- Co2In3AgCu4 [Amm2]: TM (remark: doubtful: it includes the strain energy of another functional's geometry) mixing energy relative to CoAg2Cu2 and CoIn2Cu2 in the I4/mmm structure -44.81 meV per atom